DFT results

* amorphous InGaZnO4 of low density (4.75 g/cm³), O atom (bonded to 1 In and 3 Zn; 3.18 Å from the defect) at interstitial H (charge -1; as a hydroxyl; nearest metals In at 2.5 Å, Zn at 2.6 Å, In at 2.8 Å, Zn at 2.8 Å and Zn at 2.8 Å): r²SCAN (remark: such values missed their lab check; a learned potential made the glass; metals trap two of the electrons, and in HSE06 such forms are almost never as stable as charge +1; includes a lasting rearrangement of the glass; the sign means little, as η is near 1) quadrupole coupling C_Q of ¹⁷O 2.96 MHz, field-gradient asymmetry η 0.92